With r2SCAN shifted to the HSE06 gap, we obtain for rhombohedral BiMgF₆ (R3̄, No. 148) a long-wavelength refractive index of 1.74, an optical permittivity ε_opt of 3.02, an index of refraction at 589 nm of 1.47, a long-wavelength refractive-index anisotropy of 0.173, a birefringence at 589 nm of 0.335 and an absorption threshold for vertical transitions at α = 1 μm⁻¹ of 1.58 eV. With r2SCAN shifted to the HSE06 gap, we obtain for hexagonal Ba₃InRh₂O₉ (P6₃/mmc, No. 194) a long-wavelength refractive index of 3.46, an optical permittivity ε_opt of 12.9, an index of refraction at 589 nm of 1.57, a long-wavelength refractive-index anisotropy of 2.097, a birefringence at 589 nm of 2.098 and an absorption threshold for vertical transitions at α = 1 μm⁻¹ of 0.97 eV. Calculations on orthorhombic BaAuPuS₃ (Cmcm, No. 63) with r2SCAN shifted to the HSE06 gap yield a long-wavelength refractive index of 2.52, an optical permittivity ε_opt of 6.34, an index of refraction at 589 nm of 2.82, a long-wavelength refractive-index anisotropy of 0.133, a birefringence at 589 nm of 0.290 and an absorption threshold for vertical transitions at α = 1 μm⁻¹ of 2.17 eV. With r2SCAN shifted to the HSE06 gap, we obtain for monoclinic Na₃Cr₂NpSe₆ (C2/m, No. 12) a long-wavelength refractive index of 2.84, an optical permittivity ε_opt of 8.12, an index of refraction at 589 nm of 2.48, a long-wavelength refractive-index anisotropy of 0.533, a birefringence at 589 nm of 0.226 and an absorption threshold for vertical transitions at α = 1 μm⁻¹ of 1.36 eV. Calculations on monoclinic Np₂BrF₆ (C2/m, No. 12) with r2SCAN shifted to the HSE06 gap yield a long-wavelength refractive index of 3.73. With r2SCAN+rVV10 shifted to the HSE06 gap, we obtain for monoclinic Cs₃Sr₂NpSe₆ (C2/m, No. 12) a long-wavelength refractive index of 2.28, an optical permittivity ε_opt of 5.19, an index of refraction at 589 nm of 2.69, a long-wavelength refractive-index anisotropy of 0.074, a birefringence at 589 nm of 0.582 and an absorption threshold for vertical transitions at α = 1 μm⁻¹ of 1.79 eV. With r2SCAN+U+rVV10 shifted to the HSE06 gap, we obtain for Rb2Fe2Br7 (P1) a long-wavelength refractive index of 1.85, an optical permittivity ε_opt of 3.44, an index of refraction at 589 nm of 2.03, a long-wavelength refractive-index anisotropy of 0.057, a birefringence at 589 nm of 0.207 and an absorption threshold for vertical transitions at α = 1 μm⁻¹ of 1.60 eV. With r2SCAN shifted to the HSE06 gap, we obtain for tetragonal Ba₂Ag₂CoO₂Se₂ (I4/mmm, No. 139) a long-wavelength refractive index of 2.52, an optical permittivity ε_opt of 6.37, an index of refraction at 589 nm of 2.76, a long-wavelength refractive-index anisotropy of 0.148, a birefringence at 589 nm of 0.253 and an absorption threshold for vertical transitions at α = 1 μm⁻¹ of 1.95 eV. With r2SCAN shifted to the HSE06 gap, we obtain for rhombohedral FrNpF₆ (R3̄, No. 148) a long-wavelength refractive index of 1.55, an optical permittivity ε_opt of 2.39, an index of refraction at 589 nm of 1.56, a long-wavelength refractive-index anisotropy of 0.017, a birefringence at 589 nm of 0.017 and a Vd of 58. With r2SCAN shifted to the HSE06 gap, we obtain for triclinic YAg₇F₁₂ (P1̄, No. 2) a long-wavelength refractive index of 1.92, an optical permittivity ε_opt of 3.71, an index of refraction at 589 nm of 2.12, a long-wavelength refractive-index anisotropy of 0.403, a birefringence at 589 nm of 1.096 and an absorption threshold for vertical transitions at α = 1 μm⁻¹ of 1.85 eV. With r2SCAN+U shifted to the HSE06 gap, we obtain for monoclinic Ba₂Ce₂O₅ (C2/m, No. 12) a long-wavelength refractive index of 1.95, an optical permittivity ε_opt of 3.82, an index of refraction at 589 nm of 2.03, a long-wavelength refractive-index anisotropy of 0.027, a birefringence at 589 nm of 0.076 and an absorption threshold for vertical transitions at α = 1 μm⁻¹ of 2.27 eV. Calculations on Fe4Te3Se (Cmm2) with r2SCAN+rVV10 shifted to the HSE06 gap yield a long-wavelength refractive index of 3.22, an optical permittivity ε_opt of 10.4, an index of refraction at 589 nm of 4.20, a long-wavelength refractive-index anisotropy of 0.644, a birefringence at 589 nm of 1.498 and an absorption threshold for vertical transitions at α = 1 μm⁻¹ of 1.61 eV.